First-principles data

Task: estimate the HSE06 on r2SCAN geometries result for an O atom (bonded to 2 Ga and 1 Zn; 3.23 Å from the defect) at an O vacancy holding two H (charge +2; as one H on metal and a hydroxyl; the missing O was bonded to 2 Ga and 1 Zn; nearest metals Ga at 1.6 Å, Zn at 2.7 Å, Ga at 2.8 Å, Ga at 2.8 Å and Ga at 3.1 Å) in amorphous In-Ga-Zn oxide (In:Ga:Zn = 1:2:1) (remark: such values missed their lab check; a learned potential made the glass).
Answer: C_Q (e²qQ/h) of ¹⁷O 5.59 MHz

Q: What does TASK give for near-interface O interstitial in the m-ZrO2(001)/a-SiO2 stack (4.1 Å from interface 1 in a-SiO2, bonded to 2 Si for q = 0 and to 2 Si for q = -2) (remark: one site in one model; a metastable level in HSE06; the defect moves or rebonds away from this site; the same calculation in HSE06 missed its lab check)?
A: The thermodynamic transition level ε(0/-1) referenced to the valence band maximum of monoclinic ZrO2 is 2.78 eV.

Q: What does HISS give for a Ga dangling bond (backed by two As and one O) with added SH near the interface of Al2O3 on cation-terminated In0.5Ga0.5As(001) (0.4 Å into the In0.5Ga0.5As from interface 1, the upper cation-terminated (001) face of In0.5Ga0.5As against Al2O3) (remark: one site in one model; shallow levels aren't counted; a lower structure may be missing)?
A: The equilibrium defect charge state across the full band gap of In0.5Ga0.5As is 0.00 e.

Task: estimate the GGA-PBEsol result for the band of the Si-O stretch of O bonded to Hf and Si (mixed with the Si-O stretch of OH bonded to Si; the lower in wavenumber of 2 such; one mode per cell) at the reacting site before the step (O)2Hf(NEtMe)2* + H2O → (O)2Hf(NEtMe)(OH)* + HNEtMe (earlier: Hf(NEtMe)4 binds at O-H and loses NEtMe as HNEtMe, then the grafted group loses NEtMe as HNEtMe to another O-H) on amorphous SiO2 with 4.1 OH per nm² (1.5 nm² cell) (remark: not checked against measurements; one small patch, and a learned potential made the glass; rough, from few k-points).
Answer: infrared band strength per cell, summed over the two in-plane axes 1100 km/mol